DFT results

Formula	System	Method	Remark	Initial-state contribution to the O 1s binding energy shift from the average over O atoms in the defect-free film [eV]
Ga2O3 (amorphous)	O atom (neighbours Ga at 1.80 Å (which has 4 O), Ga at 1.83 Å (4 O), Ga at 1.92 Å (5 O)), non-defective cell, melt-quench realization 5	r2SCAN	not checked against measurements; a learned potential made the glass	0.34